First-principles data

orthorhombic Sc₃GaN₄ (Cmmm) by PET-OMAD-S (machine-learned potential) → bulk modulus 200 GPa
TaVCN (P63mc) by r2SCAN meta-GGA → resistivity from phonons at 300 K (in the basal plane) 40.49 μΩ cm, resistivity from phonons at 300 K (along c) 69.63 μΩ cm, electron-phonon coupling constant λ 0.849, electrons' mean free path at 300 K 2.362 nm
hexagonal MnNbAl (P6₃/mmc) by DFT-LDA (remark: doubtful) → density of states within about 0.2 eV of the Fermi level 0.838 states/eV per atom
hexagonal Sb2Te (P-3m1), +1% biaxial strain in the (0001) plane by rVV10 → lowest optical phonon at the zone centre (negative if imaginary) 25.82 cm⁻¹
cubic Mg₄TeS₃ (P4̄3m) by r2SCAN meta-GGA (remark: doubtful) → hole mass (harmonic mean over directions) 0.753 m_e
monoclinic Al₂In₂PAsSb₂ (Cm), -1.5% uniaxial strain along [100], other dimensions held by GGA-PBEsol (remark: without LO-TO splitting) → top optical phonon 358 cm⁻¹
hexagonal RbAlPH (P6₃mc), +1.5% biaxial strain in the (0001) plane by HSE06 hybrid DFT → lattice constant a 4.029 Å, lattice constant c 12.65 Å, density 2.697 g/cm³, mean distance to the nearest neighbour 2.116 Å, shortest distance from Al to its first shell of neighbours 1.658 Å, longest distance from Al to its first shell of neighbours 1.658 Å
tetragonal LaTi₂PdAu (I4mm) by MACE-MPA-0 (machine-learned potential) → volume 21.7 Å³ per atom
Sr2ScBiO6 (R-3) by r2SCAN meta-GGA → lowest optical phonon at the zone centre (negative if imaginary) -33.99 cm⁻¹, mean electronic relative permittivity 4.389, long-wavelength refractive index (mean over directions) 2.095, birefringence (extraordinary less ordinary index) -0.023
monoclinic LaAlSe₂ (P2₁) by rMS-RPBEl → hole mass (harmonic mean over directions) 0.366 m_e
monoclinic Sn₂Bi₂TeS₄ (Cm) by r2SCAN meta-GGA → volume 29.4 Å³ per atom
monoclinic BaGaTaO₅ (C2/c) by GGA-PBEsol → volume 14.4 Å³ per atom
monoclinic CaGa₂SiP₃N (Cm) by SevenNet-0 (machine-learned potential) → volume 18.9 Å³ per atom
trigonal Hg₂Zn₄S₃Se₃ (P3m1), +1% uniaxial strain along [0001] by GGA-PBEsol → volume 22.8 Å³ per atom
Na2Li2BaP2 (R-3m) by SG4 → mean electron mass 0.37 electron masses
tetragonal CoPt₅ (P4/mmm) by HSE06 hybrid DFT → lowest optical phonon at the zone centre (negative if imaginary) 41.26 cm⁻¹